harmonic transition-state theory on optB88-vdW//rev-vdW-DF2 predicts that the CCHCH(O)CC* fragmentation step giving CCCHO* + CHC* on an Ru(10-15) slab (remark: the same calculation in rev-vdW-DF2 missed its lab check on barriers) has a log10 of the rate constant of the forward reaction in s⁻¹ at 200 °C of 4.8, a log10 of the rate constant of the forward reaction in s⁻¹ at 300 °C of 6.4, a log10 of the rate constant of the forward reaction in s⁻¹ at 400 °C of 7.6 and a log10(k_rev/s⁻¹) at 300 °C, per site at unit coverages of -1.8.
r2SCAN+rVV10 predicts that the reaction SiH2Cl* + H* → SiH2* + HCl(g) (elimination from an adsorbed fragment; the group's Cl leaves with the other site's H, and its Si atom bonds to that site) at an atom of a step's edge and a top atom bonded to it (C-SiH2Cl and Si-H) on bilayer-stepped 4H-SiC(0001), otherwise H-saturated (slab model with a 2.62 nm² lateral cell) (remark: not checked against measurements) has a ΔE_des of the gaseous product of 0.23 eV.
a mean-field microkinetic model on r2SCAN+rVV10//rev-vdW-DF2 (worse than guessing on published processes) gives thermal ALD of NiSi2 on Si-terminated NiSi2(111) from Ni(CH2CHCH2)Cp, then SiHCl3, then H2 (doses: 10 Pa for 2 s then 100 Pa for 10 s then 100 Pa for 10 s, with 5 s purges) (remark: this model missed its lab check; growth from the precursor alone may be false; the model has no sink for the precursor's carbon, so any that stays limits growth; saturation is unsure, as dense layers rebuild the surface; self-limited growth, off the film's composition, with solid C favoured; not yet steady) a net Ni GPC at 300 °C of 0.27 atoms/nm² and a net Si GPC at 300 °C of 0.0069 atoms/nm².
ωB97M-V//ωB97X-D3(BJ) predicts that gaseous NbBr2 (name: niobium dibromide) (remark: the doublet is spin-contaminated, so the true gap may differ much) has an electronic energy of the S = 1/2 state relative to the S = 3/2 state of 0.51 eV.
HSE06 on r2SCAN geometries gives an O atom (bonded to 3 In and 1 Ga at 1.87 to 2.61 Å) in a-InGaO (In:Ga = 1:1) (quenched sample no. 3, free of defects) (remark: such values missed their lab check; a learned potential made the glass) a ¹⁷O quadrupolar coupling constant C_Q of 3.67 MHz.
r2SCAN+rVV10 predicts that a C atom (in C12H34N4Zr; bonded to 3 H and N; one of 4 alike) of reacted Zr(NEtMe)4 (turned into C12H34N4Zr (with H2 from the slab, on O)) on OH-terminated amorphous SiO2 (4.1 OH nm⁻²) (at a coverage of 0.69/nm²) (remark: one small patch, and a learned potential made the glass; the surface is metastable, as it has a lower form; other products may be lower) has a d_C-H of 1.10 Å, a d_C-N of 1.46 Å and a Δz above the uppermost heavy atom of the adsorbate-free surface of 2.1 Å.
DFT-r2SCAN predicts that an O atom (bonded to 3 In; 2.89 Å from the defect) at interstitial H (charge -1; as H on metal; nearest metals In at 1.8 Å, In at 1.9 Å, In at 2.8 Å, In at 2.9 Å and In at 3.5 Å) in a-In2O3 (remark: not checked against measurements; a learned potential made the glass; usually not the lowest form at this charge; without the cell's charged background, about 0.2 eV higher per unit of positive charge; with the core hole its sign may differ) has an O 1s binding energy shift in the initial-state approximation, relative to the O mean in the pristine film of -0.65 eV and an O 1s binding energy shift without final-state effects, relative to the same atom in the absence of the defect of -0.19 eV.
PBEsol on HSE06 geometries predicts that a substitutional carbon impurity at the nitrogen site adjacent to a substitutional carbon impurity at the silicon site (C_N–C_Si) in beta-Si3N4 (charge 0, spin 1/2, on the N site with 3 Si at a mean 1.73 Å, about Cs symmetry, nucleus: Si with 3 N at 1.73 to 1.75 Å and 1 C at 1.86 Å, 1.86 Å from the atom with the most spin) (remark: the isotropic part lacks core polarization) has an isotropic ²⁹Si hyperfine parameter A_iso of 34.6 MHz and a b(²⁹Si) (A∥ = a + 2b) of -1.47 MHz.
r2SCAN+rVV10//rev-vdW-DF2 gives the reaction MoF6* + Si* → MoF5* + SiF* on Si-terminated tetragonal MoSi2(112) (remark: this method puts whole depositions too far uphill; the surface itself rearranges) a reaction energy at infinite separation of the adsorbed species of -0.84 eV.
HSE06 (relaxed in HSE06) predicts that an O vacancy in amorphous In-Zn oxide (In:Zn = 1:3) (153-atom sample no. 6, Fermi level at the conduction band minimum, against ½O2) (remark: a learned potential made the glass; not checked against measurements) has a min. E_f over sites (charge state +2) of 1.52 eV and a min. E_f over sites (charge state 0) of 2.59 eV.
scalar-relativistic PBE0 predicts that a two-atom system of uncharged Al and Sb in free space (CM-frame energies, classical scattering off the repulsive wall of the lowest electronic state found) (remark: not checked against measurements) has a transport cross section at 100 eV of 3.87 Å², a transport cross section at 300 eV of 2.33 Å² and a transport cross section at 1000 eV of 1.19 Å².
transition-state theory on optB88-vdW//r2SCAN+rVV10 predicts that the reaction [C4H9S]* + MoF6 → F* + [C4H9S]MoF5 at a full inhibitor layer of butanethiol (bound by BuSH → C4H9S* + ½ H2; 5.6 per nm²), less one molecule per cell, on clean (100) surface of TiN (supercell area 1.78 nm², p_gas = 10 Pa) (remark: not checked against measurements; from a constrained structure, not a true saddle; the adsorbed precursor is ionized, so this holds only at about one per cell; the products lie above the transition state; the reference layer relaxed to a lower form; the top may be a constrained point on the way into the layer; with estimated vibrations) has a decadic logarithm of the rate coefficient in s⁻¹ for reaction out of the adsorbed state at 400 °C of 10.5.
r2SCAN+rVV10 gives the reaction HF(g) → F(surface) + 1/2 H2(g) on monolayer MoS2, after adsorbing 5.7 F per nm² (1.40 nm² cell) (remark: not checked against measurements; a rebuilt layer, which a real surface needn't reach; its electronic state is in doubt) a mean energy change of the reaction on going from zero to this coverage of 0.91 eV.
transition-state theory on optB88-vdW//r2SCAN+rVV10 predicts that the reaction Mo(cht)(CO)3 → Mo(cht)(CO)2* + CO (Mo(cht)(CO)3 = tricarbonyl(cycloheptatriene)molybdenum) at a full inhibitor layer of aniline (bound by aniline + OH* → C6H6N* + H2O; 4.5 per nm²), less one molecule per cell, on amorphous Al2O3 with 7.2 OH per nm² (1.11 nm² cell, gas at 10 Pa) (remark: not checked against measurements; from a constrained structure, not a true saddle; one patch of a glass that a learned potential made; the slab has a lower form; with estimated vibrations) has a decadic logarithm of the rate coefficient in s⁻¹ for reaction out of the adsorbed state at 250 °C of -34.1.
PBEsol on r2SCAN geometries gives an extra Cu atom in amorphous Si3N4 (charge +2, Fermi level at mid-gap, mean over cells' lowest sites) (remark: not checked against measurements; a learned potential made the glass; the guest binds to a flaw of the glass in some cells) a solution energy relative to bulk Cu of 2.70 eV and a solution energy (atomic Cu reference) of -1.38 eV.
ωB97X-D3(BJ) gives gaseous ZrF(OH)3 (name: fluorotrihydroxozirconium) a zero-point energy correction of 1.050 eV, a lowest harmonic vibrational wavenumber of 82 cm^-1 and a highest harmonic vibrational frequency of 4028 cm^-1.